Calculated properties

formula, symmetry, method, D_calc [g/cm³], E_hull (compound itself excluded from the hull) [meV per atom], cohesive energy [eV/atom]
Sc2SeTe2, "Fddd, No. 70", DFT-r2SCAN, 5.00, 11, 4.63